polar orthorhombic (Pca21) HfO$_2$ with Ca on 6.25% of the cation sites and compensating vacancies on 3.12% of the O sites ((111) film, in-plane biaxial strain -2%, a single quasi-random Hf$_{30}$Ca$_2$O$_{62}$ configuration, best (lowest) unconstrained path found for reversing P in 32 f.u.) was studied in r2SCAN+rVV10 (remark: not checked against measurements), where its transition-state energy for polarization switching, relative to the initial polar state equals 26.2 meV per formula unit. Within HSE06 on r2SCAN+rVV10 geometries, wurtzite AlN with In on 8.33% of the cation sites and Gd on 8.33% of the cation sites (stress-free, one quasi-random Al40In4Gd4N48 cell, lowest unconstrained path found for polarization reversal in 48 formula units) (remark: not checked against measurements) is found to have a transition-state energy for polarization switching, relative to the initial polar state of 79.3 meV per formula unit. Within r2SCAN meta-GGA, orthorhombic Pca2₁ ZrO$_2$ ((011) film, ε$_{biax}$ = -2%, homogeneous ferroelectric switching, oxygen-crossing path, Pbcm intermediate structure) (remark: not checked against measurements) is found to have a transition-state energy for polarization switching, relative to the initial polar state of 135.6 meV per formula unit and a ferroelectric polarization P$_s$ along c, half of the total reversal 2P_s of 65.6 μC/cm2. Within DFT-LDA, polar orthorhombic HfO$_2$ (space group Pca2_1) with 9.38% of the cations replaced by Sc and 9.38% by V (stress-free, single Hf$_{26}$Sc$_3$V$_3$O$_{64}$ special quasirandom structure, lowest-barrier path found without constraints for polarization reversal in 32 formula units) (remark: not checked against measurements) is found to have a transition-state energy for polarization switching, relative to the initial polar state of 30.1 meV per formula unit. wurtzite AlN co-doped with Mg (8.33% of cation sites) and Si (8.33% of cation sites) ((0001)-oriented film at +1% epitaxial strain, biaxial, one Al$_{40}$Mg$_4$Si$_4$N$_{48}$ special quasirandom structure, uniform switching through the hexagonal layered (h-BN-type) phase) was studied in GGA-PBEsol (remark: not checked against measurements), where its transition-state energy for polarization switching, relative to the initial polar state equals 310.1 meV per formula unit, its ΔE between final and initial polarization states, E$_{final}$ − E$_{initial}$, with dopants kept on their original sites equals 2.0 meV per formula unit and its ferroelectric polarization P$_s$ along c, half of the total reversal 2P_s equals 129.1 μC/cm2. Within GGA-PBEsol, Zr-doped wurtzite AlN with Zr on 6.25% of cation sites and charge-compensating vacancies on 2.08% of cation sites ((0001) film, in-plane biaxial strain 0%, a single quasi-random Al$_{44}$Zr$_3$N$_{48}$ configuration, best (lowest) unconstrained path found for reversing P in 48 f.u.) (remark: not checked against measurements) is found to have a transition-state energy for polarization switching, relative to the initial polar state of 78.9 meV per formula unit. polar orthorhombic ZrO$_2$ (space group Pca2_1) with 6.25% of the cations replaced by La and 3.12% by Mo (zero external stress, single Zr$_{29}$La$_2$MoO$_{64}$ SQS cell, concerted ferroelectric switching via tetragonal geometry) was studied in HSE06 on r2SCAN+rVV10 geometries (remark: not checked against measurements), where its transition-state energy for polarization switching, relative to the initial polar state equals 16.4 meV per formula unit. polar orthorhombic Hf$_{0.5}$Zr$_{0.5}$O$_2$ (space group Pca2_1) with 6.25% of the cations replaced by Ge and 6.25% by Ce (stress-free, one Hf$_{14}$Zr$_{14}$Ge$_2$Ce$_2$O$_{64}$ SQS, homogeneous ferroelectric reversal, oxygen shifting across the cation planes via the Pbcm phase) was studied in HSE06 on r2SCAN+rVV10 geometries (remark: not checked against measurements), where its transition-state energy for polarization switching, relative to the initial polar state equals 181.5 meV per formula unit. wurtzite AlN co-doped with Ca (16.7% of cation sites) and Zr (16.7% of cation sites) ((0001)-oriented film at -3% epitaxial strain, biaxial, one Al$_{32}$Ca$_8$Zr$_8$N$_{48}$ special quasirandom structure, uniform switching through the hexagonal layered (h-BN-type) phase) was studied in HSE06 on r2SCAN+rVV10 geometries (remark: not checked against measurements; the saddle didn't fully converge), where its transition-state energy for polarization switching, relative to the initial polar state equals 438.5 meV per formula unit. Within GGA-PBEsol, polar orthorhombic ZrO$_2$ (space group Pca2_1) with 6.25% of the cations replaced by Y and 6.25% by Nb ((001) epitaxial film, biaxial strain of +2%, alloy modelled by one Zr$_{28}$Y$_2$Nb$_2$O$_{64}$ SQS, spatially uniform switching by oxygen transit through the metal planes, via Pbcm) (remark: not checked against measurements) is found to have a transition-state energy for polarization switching, relative to the initial polar state of 138.0 meV per formula unit, a ΔE between final and initial polarization states, E$_{final}$ − E$_{initial}$, with dopants kept on their original sites of 0.4 meV per formula unit and a ferroelectric polarization P$_s$ along c, half of the total reversal 2P_s of 70.4 μC/cm2. Within GGA-PBEsol, wurtzite BeO with Zn on 25% of the cation sites (stress-free, one quasi-random Be36Zn12O48 cell, uniform polarization reversal through the layered hexagonal structure) (remark: not checked against measurements) is found to have a transition-state energy for polarization switching, relative to the initial polar state of 262.6 meV per formula unit and a ΔE between final and initial polarization states, E$_{final}$ − E$_{initial}$, with dopants kept on their original sites of 2.1 meV per formula unit. Within r2SCAN meta-GGA, Ga-doped wurtzite ZnO with Ga on 12.5% of cation sites and charge-compensating vacancies on 6.25% of cation sites (zero external stress, single Zn$_{39}$Ga$_6$O$_{48}$ SQS cell, concerted ferroelectric switching via layered hexagonal geometry) (remark: not checked against measurements) is found to have a transition-state energy for polarization switching, relative to the initial polar state of 74.4 meV per formula unit and a ΔE between final and initial polarization states, E$_{final}$ − E$_{initial}$, with dopants kept on their original sites of 7.1 meV per formula unit. wurtzite AlN co-doped with Mg (6.25% of cation sites) and Mo (2.08% of cation sites) (zero external stress, single Al$_{44}$Mg$_3$MoN$_{48}$ SQS cell, concerted ferroelectric switching via layered hexagonal geometry) was studied in r2SCAN+rVV10 (remark: not checked against measurements), where its transition-state energy for polarization switching, relative to the initial polar state equals 179.1 meV per formula unit, its ΔE between final and initial polarization states, E$_{final}$ − E$_{initial}$, with dopants kept on their original sites equals -5.1 meV per formula unit and its ferroelectric polarization P$_s$ along c, half of the total reversal 2P_s equals 131.9 μC/cm2. polar orthorhombic (Pca21) Hf0.5Zr0.5O2 with Y on 6.25% of the cation sites and Ta on 6.25% of the cation sites ((001) film at +2% biaxial strain, one quasi-random Hf14Zr14Y2Ta2O64 cell, lowest unconstrained path found for polarization reversal in 32 formula units) was studied in HSE06 on r2SCAN+rVV10 geometries (remark: not checked against measurements; the path passes a structure below both polar states; its saddle is one of uniform reversal), where its transition-state energy for polarization switching, relative to the initial polar state equals 1.0 meV per formula unit. Within GGA-PBEsol, polar orthorhombic (Pca21) Hf$_{0.75}$Zr$_{0.25}$O$_2$ with Ba on 3.12% of the cation sites and compensating vacancies on 1.56% of the O sites (zero external stress, single Hf$_{23}$Zr$_8$BaO$_{63}$ SQS cell, concerted ferroelectric switching via tetragonal geometry) (remark: not checked against measurements) is found to have a transition-state energy for polarization switching, relative to the initial polar state of 69.7 meV per formula unit, a ΔE between final and initial polarization states, E$_{final}$ − E$_{initial}$, with dopants kept on their original sites of 45.7 meV per formula unit and a ferroelectric polarization P$_s$ along c, half of the total reversal 2P_s of 49.1 μC/cm2. wurtzite GaN co-doped with Mg (8.33% of cation sites) and Ti (8.33% of cation sites) ((0001) film, in-plane biaxial strain +2%, a single quasi-random Ga$_{40}$Mg$_4$Ti$_4$N$_{48}$ configuration, best (lowest) unconstrained path found for reversing P in 48 f.u.) was studied in HSE06 on r2SCAN+rVV10 geometries (remark: not checked against measurements), where its transition-state energy for polarization switching, relative to the initial polar state equals 86.6 meV per formula unit.